{"compound": "TiCrAl6", "space_group": "P4/mmm", "method": "LDA", "magnetization M [μB/atom]": 0.10}